Calculations on a neutral Sn vacancy in PdSnSe3 [C2/m] (30-atom cell) with r2SCAN+rVV10 (remark: doubtful) yield a net spin moment of the cell of 2 μB. With HISS, we obtain for a Co dopant on a Mn site (CoMn) (site 1 of 2) in Mn4CrSe8 [R-3m, #166] (sublattice concentration 1/8) a net spin moment of the cell of 32 μB and a largest spin moment on one atom of 4.513 μB. With r²SCAN, we obtain for a neutral I monovacancy (VI) (site 1 of 3) in Rb2CoI4 [P21/m, #11] (28-atom supercell) a net spin moment of the cell of 11 μB and a largest spin moment on one atom of 2.487 μB. Calculations on a neutral S monovacancy (VS) in gunningite (H2ZnSO5) (36-atom supercell) with PBEsol yield a net spin moment of the cell of 6 μB and a largest spin moment on one atom of 1.404 μB. With r2SCAN+D3(BJ)-ATM, we obtain for a neutral Sr monovacancy (VSr) in LiSrP [P4/nmm, #129] (24-atom supercell) (remark: doubtful: the moment doesn't fit the electron count, so bands are partly filled on this k-mesh) a net spin moment of the cell of 0.667 μB and a largest spin moment on one atom of 0.157 μB. Calculations on neutral F in an interstitial position (F(i)) in Sn2GeSiO8 [Imm2, #44] (36-atom supercell) with PBEsol yield a net spin moment of the cell of 1 μB and a largest spin moment on one atom of 0.479 μB. With r²SCAN, we obtain for a Bi dopant on a Mg site (BiMg) in gamma-Mg2SiO4 (6.25% Bi-doped) a net spin moment of the cell of 1 μB and a largest spin moment on one atom of 0.166 μB. With PBEsol, we obtain for a neutral Sc antisite on the Ir site (ScIr) in CsCl-type ScIr (32-atom supercell) (remark: doubtful) a net spin moment of the cell of 0.404 μB and a largest spin moment on one atom of 0.092 μB. Calculations on neutral Li in an interstitial position (Li(i)) in KNaTeBr6 [P312, #149] (27-atom supercell) with LDA (remark: doubtful) yield a net spin moment of the cell of 0.000 μB and a largest spin moment on one atom of 0.000 μB. Calculations on Te substituting for I (site 3 of 3) in Ba4PI5 [P-1] (1 in 15) with TASK yield a net spin moment of the cell of 1.018 μB. With LDA, we obtain for a neutral Sb monovacancy (VSb) (site 3 of 3) in Ga2B4As3Sb3 [P3m1, #156] (36-atom supercell) (remark: doubtful) a net spin moment of the cell of 0.125 μB and a largest spin moment on one atom of 0.024 μB. Calculations on a neutral Zn monovacancy (VZn) in CoPd6Zn [P4/mmm, #123] (32-atom supercell) with PBEsol (remark: doubtful) yield a net spin moment of the cell of 12.48 μB. Calculations on a Pb dopant on an Ag site (PbAg) in AgFeS2 [I-42d, #122] (sublattice concentration 1/16) with vdW-DF-cx (remark: doubtful) yield a net spin moment of the cell of 0.096 μB and a largest spin moment on one atom of 3.165 μB. With MS-B86bl, we obtain for a Sb dopant on a Te site (SbTe) (site 2 of 4) in Hg2ZnSTe2 [Cm, #8] (sublattice concentration 1/12) (remark: doubtful) a net spin moment of the cell of 0.209 μB and a largest spin moment on one atom of 0.026 μB. Calculations on a Li dopant on a Mg site (LiMg) (site 1 of 2) in Mg2PbMnO6 [R3, #146] (sublattice concentration 1/8) with PBEsol yield a net spin moment of the cell of 11 μB and a largest spin moment on one atom of 2.436 μB. Calculations on an Y substitutional on Ra in RaAl2Te4 [I422] (1 in 4) with r2SCAN+rVV10 (remark: doubtful) yield a net spin moment of the cell of 0.499 μB and a largest spin moment on one atom of 0.180 μB. Calculations on As substituting for S in Be2SSe [P-4m2] (1 in 16) with TASK yield a net spin moment of the cell of 1 μB and a largest spin moment on one atom of 0.262 μB. With PBEsol, we obtain for a Mo dopant on an As site (MoAs) in CoAsO4 [Imma, #74] (sublattice concentration 1/4) a net spin moment of the cell of 1 μB and a largest spin moment on one atom of 0.512 μB. Calculations on a neutral Zn monovacancy (VZn) (site 2 of 3) in MgZn7O8 [I-42m, #121] (32-atom supercell) with PBEsol (remark: doubtful: the moment doesn't fit the electron count, so bands are partly filled on this k-mesh) yield a net spin moment of the cell of 1.75 μB and a largest spin moment on one atom of 0.295 μB. With SOGGA11, we obtain for a neutral Sn vacancy in CdZn3Sn2O8 [R-3m] (28-atom cell) a net spin moment of the cell of 4 μB and a largest spin moment on one atom of 0.635 μB. With PBEsol, we obtain for a neutral Se monovacancy (VSe) (site 1 of 2) in RbCrSe2 [R3m, #160] (28-atom supercell) a net spin moment of the cell of 23 μB and a largest spin moment on one atom of 3.099 μB. With r2SCAN+D3(BJ), we obtain for neutral interstitial O (O(i)) in W4MoO12 [I4/mmm, #139] (34-atom supercell) (remark: doubtful) a net spin moment of the cell of 3 μB. Calculations on a neutral Cl vacancy (site 6 of 8) in W6PCl17 [Imm2] (24-atom cell) with HSE06 yield a net spin moment of the cell of 1 μB and a largest spin moment on one atom of 0.738 μB. Calculations on a neutral Cd monovacancy (VCd) in CdO [Pm-3n, #223] (24-atom supercell) with r²SCAN yield a net spin moment of the cell of 2 μB and a largest spin moment on one atom of 0.285 μB. Calculations on a Mn dopant on a Hg site (MnHg) in coloradoite (HgTe) (sublattice concentration 1/16) with r²SCAN yield a net spin moment of the cell of 4.926 μB and a largest spin moment on one atom of 4.484 μB. Calculations on a Ca dopant on an Y site (CaY) in M'-YTaO4 [P2/c, #13] (sublattice concentration 1/4) with PBEsol (remark: doubtful: the moment doesn't fit the electron count, so bands are partly filled on this k-mesh) yield a net spin moment of the cell of 0.734 μB and a largest spin moment on one atom of 0.054 μB. With EV93, we obtain for a P dopant on a Se site (PSe) (site 3 of 7) in Ga5Al3Se7S [P3m1, #156] (3.57% P-doped) a net spin moment of the cell of 1.006 μB and a largest spin moment on one atom of 0.208 μB. Calculations on neutral interstitial Fe (Fe(i)) in BaFeS2O8 [P-3, #147] (36-atom supercell) with r²SCAN yield a net spin moment of the cell of 16 μB and a largest spin moment on one atom of 3.554 μB. Calculations on a neutral Cd vacancy (site 3 of 6) in Cd6S5Se [Cm] (36-atom cell) with LDA (remark: doubtful) yield a net spin moment of the cell of 0.485 μB and a largest spin moment on one atom of 0.054 μB. With HSE06, we obtain for a substitutional Li atom (LiFe) in Fe [Fm-3m, #225] (sublattice concentration 1/27) (remark: doubtful: the cells may be in different spin or electronic states, so their differences needn't come from the stated change) a net spin moment of the cell of 77.92 μB. With r2SCAN+rVV10, we obtain for a neutral Ca antisite on the Co site (CaCo) in dolomite-type CaCoC2O6 (40-atom supercell) a net spin moment of the cell of 9 μB and a largest spin moment on one atom of 2.656 μB. Calculations on a Fe dopant on a Hf site (FeHf) in HfO2 [P42/nmc, #137] (sublattice concentration 1/16) with r2SCAN+rVV10 yield a net spin moment of the cell of 4 μB and a largest spin moment on one atom of 3.240 μB.